Computed values

Q: What does r2SCAN+rVV10 give for a free-standing (-111) film of 5 cation layers cut from monoclinic (P21/c) HfO2 (with 4 × (O added as a peroxide) on each face per 44 Å² cell) (remark: not checked against measurements)?
A: The mean bond length of O bound to 3 cations (at the surface) is 2.06 Å, the mean Bader charge of O bound to 3 cations (at the surface) is -1.28 e, the mean bond length of O bound to 4 cations (at the surface) is 2.20 Å, the mean Bader charge of O bound to 4 cations (at the surface) is -1.34 e, the mean bond length of peroxide O bound to 1 cation (at the surface) is 2.01 Å and the mean Bader charge of peroxide O bound to 1 cation (at the surface) is -0.50 e.